r²SCAN+U run on NiGaO₃ (nickel gallium oxide) (P-1) (remark: the magnetic order is undecided) finished: total magnetic moment per atom = 0.00 μB per atom
r²SCAN+rVV10 run on InAsTe₂ (R3m) finished: total magnetic moment per atom = 0.00 μB per atom
r²SCAN+rVV10 run on InSe (indium selenide) (I4/mmm) finished: total magnetic moment per atom = 0.00 μB per atom
DFT (r2SCAN) run on Ag4SbSe5 (I4/m) finished: total magnetic moment per atom = 0.00 μB per atom
DFT-PBEsol run on NbMoB (niobium molybdenum boride) (Cmcm) finished: total magnetic moment per atom = 0.00 μB per atom
DFT-PBEsol run on Cu₃AsTe₄ (I-42m) finished: total magnetic moment per atom = 0.00 μB per atom
DFT (r2SCAN) run on Nb2InC MAX phase (P63/mmc) finished: total magnetic moment per atom = 0.00 μB per atom
r²SCAN+rVV10 run on Hg2SnGeAs4 (I-4) finished: total magnetic moment per atom = 0.00 μB per atom
DFT (r2SCAN) run on Fe₃Co₄Ge₂ (iron cobalt germanide) (P-3m1) finished: total magnetic moment per atom = 1.57 μB per atom
r²SCAN+rVV10 run on Zn₂OS (I-42d) finished: total magnetic moment per atom = 0.00 μB per atom
DFT (r2SCAN) run on Zr₂Ga intermetallic (I4/mcm) finished: total magnetic moment per atom = 0.00 μB per atom
DFT (r2SCAN) run on LiPr2NbO6 (P21/c) (remark: 4f moments left out) finished: total magnetic moment per atom = 0.00 μB per atom